DFT results

Crystal & Symmetry & Theory & Rigidity modulus [GPa] & Elastic modulus (E) [GPa] \\
\hline
Cs4 H2 I3 P1 & Fmm2 & r²SCAN & 7 & 18 \\
S11 Sc7 Zr2 & C2/m & r²SCAN+rVV10 & 61 & 151 \\